Relaxed structures from a DFT study of the aqueous cleavage of the Si-N bond of Si(NHSiH3)(NH2)2-NHSiH3 (a cluster model of silicon nitride) by HF2⁻ with NH4⁺; 3 further explicit waters, its parts already together

They can include metastable forms and fragments. Learned potentials proposed many of the starting structures.

The reactants' complex (2 F, 23 H, 5 N, 3 O and 3 Si atoms, singlet), relaxed in B3LYP-D4 in a continuum of water:
36
pbc="F F F"
N 1.814 1.773 0.911
Si 0.882 0.684 -0.029
N -0.756 1.465 -0.145
N 0.643 -0.816 0.727
Si 1.347 -2.334 0.273
N 1.479 0.48 -1.608
Si 2.954 1.07 -2.297
F -2.258 -0.139 -1.645
F -1.997 1.617 2.216
N -2.723 -1.963 0.17
O -0.467 -1.053 -3.29
O 0.246 2.493 3.301
O -1.74 -0.89 2.578
H 1.994 2.711 0.55
H 2.663 1.407 1.344
H -1.389 0.889 -0.771
H -0.711 2.408 -0.546
H -0.012 -0.858 1.516
H 0.716 -2.927 -0.935
H 2.797 -2.185 -0.006
H 1.154 -3.273 1.405
H 0.885 -0.065 -2.253
H 3.001 2.555 -2.345
H 4.141 0.621 -1.524
H 3.045 0.542 -3.679
H -1.25 1.551 0.79
H -2.397 -1.608 1.1
H -3.724 -2.175 0.218
H -2.22 -2.827 -0.059
H -2.543 -1.231 -0.585
H -0.612 -0.632 -4.149
H -1.196 -0.705 -2.704
H -0.638 2.194 2.968
H 0.842 2.276 2.551
H -1.886 0.103 2.509
H -2.087 -1.159 3.441

The products' complex (2 F, 23 H, 5 N, 3 O and 3 Si atoms, singlet), relaxed in B3LYP-D4 in a continuum of water:
36
pbc="F F F"
N -0.831 -1.311 -1.694
Si 0.283 -1.48 -0.362
N -0.966 -0.49 0.777
N 1.576 -0.423 0.051
Si 3.204 -0.516 -0.505
N 1.151 2.201 1.647
Si 1.19 1.892 3.345
F 1.318 -2.466 -1.311
F -0.01 -2.769 0.636
N 0.604 2.057 -2.199
O -3.604 -1.916 0.87
O -1.312 2.241 -0.261
O -2.778 -3.298 -1.361
H -0.443 -1.465 -2.623
H -1.444 -0.497 -1.718
H -0.629 -0.437 1.742
H -1.889 -0.954 0.824
H 1.383 0.41 0.622
H 3.34 -0.424 -1.984
H 3.911 -1.752 -0.076
H 3.929 0.644 0.081
H 1.498 2.388 -1.83
H 2.553 1.419 3.696
H 0.872 3.053 4.226
H 0.195 0.828 3.635
H -2.071 -2.618 -1.553
H 1.887 2.785 1.249
H 0.728 1.066 -2.418
H -3.627 -2.524 1.624
H 0.452 2.543 -3.085
H -3.39 -2.485 0.09
H 0.257 2.434 1.209
H -2.168 2.42 -0.677
H -0.645 2.206 -1.019
H -3.393 -3.244 -2.108
H -1.127 0.483 0.458

An intermediate (2 F, 23 H, 5 N, 3 O and 3 Si atoms, singlet), relaxed in B3LYP-D4 in a continuum of water:
36
pbc="F F F"
N 0.07 -1.223 -0.482
Si -1.121 0.233 0.055
N 0.323 1.383 -0.127
N -2.071 0.003 -1.363
Si -3.427 0.956 -1.868
N -1.33 -0.462 1.616
Si -2.235 0.202 2.934
F -2.087 1.589 0.506
F 1.373 -0.858 -2.85
N 1.917 -1.444 2.821
O 2.748 0.34 0.864
O 3.52 -1.041 -1.432
O 0.793 1.635 -2.94
H 0.519 -1.091 -1.421
H 0.837 -1.371 0.181
H 0.511 1.583 -1.136
H 0.138 2.285 0.321
H -1.826 -0.754 -1.999
H -3.904 0.371 -3.149
H -4.555 0.926 -0.903
H -3.081 2.379 -2.115
H -0.897 -1.363 1.811
H -2.111 -0.76 4.061
H -3.679 0.369 2.631
H -1.715 1.516 3.392
H -0.44 -2.111 -0.525
H 1.223 1.015 0.272
H 2.654 -1.729 3.47
H 1.507 -2.305 2.449
H 1.189 -0.996 3.382
H 2.481 -0.335 1.554
H 3.062 -0.176 0.085
H 2.724 -0.962 -2.036
H 4.243 -0.599 -1.901
H 1.057 0.667 -2.978
H 1.59 2.129 -3.18

An intermediate (2 F, 23 H, 5 N, 3 O and 3 Si atoms, singlet), relaxed in B3LYP-D4 in a continuum of water:
36
pbc="F F F"
N 0.04 -1.392 0.058
Si -0.984 0.038 1.004
N 0.512 0.538 1.784
N -1.354 0.769 -0.53
Si -2.303 2.182 -0.78
N -2.021 -1.169 1.71
Si -3.364 -0.874 2.751
F -1.866 1.29 1.827
F 2.134 -0.352 -1.628
N 1.797 1.975 -0.303
O 2.523 -2.841 -2.513
O 3.628 -0.937 0.528
O 0.057 -0.056 -3.265
H 0.805 -1.021 -0.531
H 0.465 -2.064 0.704
H 2.678 2.425 -0.039
H 0.394 1.1 2.626
H -0.972 0.366 -1.386
H -2.361 2.413 -2.251
H -3.704 2.064 -0.295
H -1.732 3.412 -0.167
H -1.857 -2.149 1.49
H -4.435 -0.052 2.129
H -2.997 -0.217 4.033
H -3.957 -2.198 3.084
H -0.565 -1.936 -0.564
H 1.231 -0.162 1.96
H 1.189 2.662 -0.758
H 1.315 1.565 0.555
H 0.864 -0.125 -2.699
H 2.808 -3.339 -1.732
H 2.391 -1.919 -2.185
H 3.123 -0.739 -0.295
H 4.477 -1.283 0.219
H 0.059 0.855 -3.593
H 1.983 1.171 -0.948

An intermediate (2 F, 23 H, 5 N, 3 O and 3 Si atoms, singlet), relaxed in B3LYP-D4 in a continuum of water:
36
pbc="F F F"
N -0.414 -1.39 1.064
Si 1.22 -0.554 0.365
N 1.946 -0.689 1.926
N 1.244 -1.644 -0.97
Si 2.318 -1.593 -2.326
N 0.24 0.996 0.122
Si 1.114 2.567 0.053
F 2.6 0.273 -0.262
F -1.643 0.956 2.103
N -1.057 0.741 -2.328
O 0.512 1.277 3.625
O -2.613 -1.576 -0.898
O -3.597 0.574 0.465
H -1.131 -1.554 0.334
H -0.23 -2.298 1.502
H 2.946 -0.515 2.002
H 1.668 -1.429 2.567
H 0.531 -2.37 -1.019
H 3.742 -1.8 -1.958
H 2.23 -0.323 -3.091
H 1.914 -2.701 -3.232
H -0.522 1.062 0.841
H 2.118 2.647 1.127
H 1.707 2.718 -1.289
H 0.075 3.603 0.258
H -2.856 0.768 1.111
H -1.696 1.498 -2.578
H -1.613 -0.116 -2.267
H -0.284 0.899 -0.825
H -0.406 0.629 -3.108
H 1.099 0.682 3.109
H -0.346 1.211 3.139
H -3.23 -2.315 -0.791
H -3.046 -0.808 -0.443
H -3.667 1.365 -0.089
H -0.874 -0.788 1.765

An intermediate (2 F, 23 H, 5 N, 3 O and 3 Si atoms, singlet), relaxed in B3LYP-D4 in a continuum of water:
36
pbc="F F F"
N -1.696 -1.075 0.356
Si -1.471 0.307 -0.717
N -1.785 0.215 -2.419
N -0.806 1.734 0.029
Si -1.705 3.022 0.727
N 0.42 -0.342 -1.087
Si 1.375 0.473 -2.361
F -3.071 0.889 -0.398
F 2.02 -0.373 1.311
N -0.256 -0.329 2.674
O 0.471 -3.29 -1.258
O 2.164 -2.935 0.868
O 2.305 2.149 0.67
H -2.671 -1.288 0.565
H -1.225 -1.946 0.115
H -1.306 -0.445 -3.025
H -2.742 0.35 -2.736
H 0.204 1.84 0.122
H -0.717 4.007 1.25
H -2.562 2.615 1.874
H -2.581 3.746 -0.234
H 0.951 -0.32 -0.195
H 2.813 0.262 -2.074
H 1.029 -0.162 -3.651
H 1.072 1.916 -2.383
H 0.374 -1.353 -1.313
H -0.514 0.596 3.029
H -0.913 -0.617 1.884
H -0.297 -1.005 3.442
H 0.713 -0.304 2.256
H 1.103 -3.234 -0.496
H 0.992 -3.652 -1.99
H 2.131 -1.959 1.069
H 1.857 -3.372 1.676
H 2.078 2.676 1.449
H 2.245 1.205 0.972

An intermediate (2 F, 23 H, 5 N, 3 O and 3 Si atoms, singlet), relaxed in B3LYP-D4 in a continuum of water:
36
pbc="F F F"
N -0.747 -1.019 2.579
Si -0.063 0.435 1.441
N 0.626 2.051 0.536
N 0.987 -0.662 0.5
Si 2.6 -1.1 0.843
N -1.467 0.307 0.289
Si -2.95 1.163 0.493
F 1.225 0.633 2.583
F -0.994 1.5 2.451
N 2.523 0.949 -2.446
O -0.5 -2.233 -2.388
O -1.989 -2.407 0.014
O -0.178 0.541 -2.546
H -1.554 -0.737 3.143
H -0.029 -1.345 3.23
H 0.551 1.963 -0.481
H 1.613 2.214 0.75
H 0.59 -1.086 -0.334
H 2.788 -1.83 2.131
H 3.076 -2.01 -0.238
H 3.552 0.048 0.885
H 0.817 0.716 -2.533
H -3.664 0.714 1.716
H -2.843 2.649 0.553
H -3.826 0.856 -0.674
H -1.037 -1.826 2.019
H -1.893 -1.416 0.132
H 2.8 1.464 -1.608
H -0.405 -1.256 -2.464
H 3.007 0.049 -2.41
H 0.117 2.898 0.805
H -1.155 0.319 -0.688
H -1.048 -2.362 -1.584
H -2.94 -2.561 -0.083
H 2.911 1.457 -3.244
H -0.499 0.926 -3.375

An intermediate (2 F, 23 H, 5 N, 3 O and 3 Si atoms, singlet), relaxed in B3LYP-D4 in a continuum of water:
36
pbc="F F F"
N -0.769 -1.139 2.417
Si -0.026 0.372 1.472
N 0.599 2.028 0.618
N 1.065 -0.639 0.5
Si 2.69 -1.042 0.852
N -1.426 0.237 0.158
Si -2.924 1.186 0.349
F 1.169 0.573 2.67
F -1.077 1.375 2.398
N 2.435 0.969 -2.488
O -0.663 -2.327 -2.135
O -1.917 -2.395 0.214
O -0.246 0.488 -2.476
H -1.44 -0.881 3.145
H -0.029 -1.681 2.87
H 0.563 1.983 -0.404
H 1.579 2.199 0.861
H 0.7 -1.056 -0.353
H 2.87 -1.822 2.11
H 3.21 -1.88 -0.264
H 3.587 0.142 0.97
H 0.744 0.694 -2.51
H -3.652 0.718 1.545
H -2.615 2.628 0.412
H -3.749 0.923 -0.857
H -1.255 -1.778 1.739
H -1.704 -0.81 0.118
H 2.723 1.501 -1.664
H -0.544 -1.371 -2.303
H 2.942 0.081 -2.455
H 0.076 2.861 0.904
H -1.03 0.411 -0.787
H -1.167 -2.377 -1.265
H -2.858 -2.61 0.159
H 2.787 1.476 -3.303
H -0.646 0.963 -3.218

An intermediate (2 F, 23 H, 5 N, 3 O and 3 Si atoms, singlet), relaxed in B3LYP-D4 in a continuum of water:
36
pbc="F F F"
N -0.824 -1.126 2.354
Si -0.057 0.312 1.546
N 0.613 2.009 0.675
N 1.061 -0.635 0.515
Si 2.702 -0.979 0.827
N -1.442 0.31 0.115
Si -2.888 1.343 0.326
F 1.172 0.585 2.714
F -1.111 1.393 2.405
N 2.423 1.003 -2.507
O -0.68 -2.36 -2.114
O -1.832 -2.703 0.444
O -0.232 0.413 -2.496
H -1.469 -0.883 3.107
H -0.114 -1.731 2.769
H 0.598 1.976 -0.347
H 1.59 2.155 0.94
H 0.658 -1.159 -0.258
H 2.969 -1.761 2.071
H 3.237 -1.786 -0.307
H 3.548 0.245 0.932
H 0.751 0.655 -2.531
H -3.657 0.885 1.498
H -2.472 2.755 0.423
H -3.717 1.17 -0.893
H -1.497 -2.149 1.245
H -1.751 -0.67 0.041
H 2.683 1.548 -1.682
H -0.55 -1.396 -2.25
H 2.97 0.139 -2.471
H 0.103 2.848 0.964
H -1.008 0.489 -0.813
H -1.106 -2.446 -1.234
H -2.784 -2.817 0.576
H 2.754 1.525 -3.321
H -0.642 0.842 -3.262
